Within HSE06 on r²SCAN geometries, an O atom (bonded to 3 In and 1 Ga; 2.87 Å from the defect) at interstitial H (charge -1; as a hydroxyl; nearest metals Ga at 2.2 Å, In at 2.6 Å, In at 2.6 Å, Zn at 2.9 Å and In at 3.4 Å) in InGaZnO4 quenched into the amorphous state at 270 K ps⁻¹ (remark: such values missed their lab check; a learned potential made the glass; it may ionize in a larger cell; metals trap two of the electrons, and in HSE06 such forms are almost never as stable as charge +1) is found to have a quadrupole coupling C_Q of ¹⁷O of -2.09 MHz.